When NbHfNO3 in P21, no. 4 is calculated with SCAN (remark: doubtful), the electron effective mass is 2.10 m_e.